DFT results

Calculations on the (C_{i} + P_{Si}) complex in 4H-SiC (4H polytype, charge +1, spin 1, on the hexagonal site of Si, about Cs symmetry) with HSE06 (remark: such values missed their lab check; not corrected for spin contamination; values under 150 MHz may be the supercell's) yield a zero-field splitting D (spin-spin part only) of 1819 MHz and a size of the zero-field splitting E (spin-spin part only) of 114 MHz. With PBE0-D3(BJ) on r2SCAN+rVV10 geometries, we obtain for one Kr atom in amorphous phosphosilicate with a 1:8 phosphorus-to-silicon atom ratio (represented by Si32P4O74) (at one cell's bottleneck, centred 2.84 Å from the nearest atom of the undisturbed glass, closest contact Kr to O 3.00 Å) (remark: not checked against measurements; the glass is a bond-switching model; bonds of the glass change; the gas only turns or shifts at the saddle; counted from a lower form of the glass) a barrier to permeation (highest point of the easiest path through the glass, relative to the free gas) of 1.54 eV and a barrier to diffusion (highest point of the easiest path through the glass, relative to the lowest site) of 1.72 eV.